First-principles data

Compound, Space group, Case, Theory, Result
Ba2ZrSnO6, P4/mmm, constrained to the Ba2TiSnO6 lattice, DFT-r2SCAN, mean nearest-neighbor separation 2.194 angstrom; average Zr-site bond length (6 nearest neighbors) 2.044 angstrom
CaCN2 (calcium carbodiimide), R-3m, sheared by +4.5% between the [0001] and [1-100] axes, DFT-PBE, mean nearest-neighbor separation 1.548 angstrom; shortest Ca–neighbor distance in the first coordination shell 2.483 angstrom; maximum first-shell Ca–neighbour separation r_max 2.484 angstrom
In2O (diindium monoxide), Pn-3m, -, DFT-PBEsol, mean nearest-neighbor separation 2.178 angstrom; lattice constant a 5.029 angstrom; average In-site bond length (2 nearest neighbors) 2.178 angstrom
Na2TiMoO6, R3, "+3% (0001) biaxial strain, out-of-plane dimension fixed", DFT-PBEsol, mean nearest-neighbor separation 1.963 angstrom; shortest Na–neighbor distance in the first coordination shell 2.510 angstrom; maximum first-shell Na–neighbour separation r_max 2.575 angstrom
BaCaTi2O6, I-42m, constrained to the SrCaTi2O6 lattice, DFT (LDA), mean nearest-neighbor separation 2.044 angstrom; average Ba-site bond length (12 nearest neighbors) 2.713 angstrom
Ba2InSbSe5, Cmc21, "+3% (001) biaxial strain, out-of-plane dimension fixed", DFT (LDA), mean nearest-neighbor separation 2.789 angstrom; shortest Ba–neighbor distance in the first coordination shell 3.272 angstrom; maximum first-shell Ba–neighbour separation r_max 3.612 angstrom
ZrHf3O8, Cmmm, sheared by +5.4% between the [001] and [100] axes, DFT-PBE, mean nearest-neighbor separation 2.092 angstrom; shortest O–neighbor distance in the first coordination shell 2.073 angstrom; maximum first-shell O–neighbour separation r_max 2.141 angstrom
Al4PAs3, Cm, constrained to the Ga4PAs3 lattice, DFT-PBE, mean nearest-neighbor separation 2.439 angstrom; average Al-site bond length (4 nearest neighbors) 2.462 angstrom
CoNi2Si6, Immm, "[010] axis strained by +2%, remaining dimensions unchanged", DFT-r2SCAN, mean nearest-neighbor separation 2.316 angstrom; shortest Co–neighbor distance in the first coordination shell 2.308 angstrom; maximum first-shell Co–neighbour separation r_max 2.317 angstrom
Zn5S3Se2, R3m, sheared by +4.5% between the [11-20] and [1-100] axes, DFT-PBEsol, mean nearest-neighbor separation 2.348 angstrom; shortest S–neighbor distance in the first coordination shell 2.315 angstrom; maximum first-shell S–neighbour separation r_max 2.362 angstrom
Fe2SSe, I212121, constrained to the Mn2SSe lattice, DFT-PBE, mean nearest-neighbor separation 2.406 angstrom; average Fe-site bond length (4 nearest neighbors) 2.442 angstrom
HfTiS4, Cmmm, constrained to the HfTiSe4 lattice, DFT-r2SCAN, mean nearest-neighbor separation 2.499 angstrom; average S-site bond length (3 nearest neighbors) 2.587 angstrom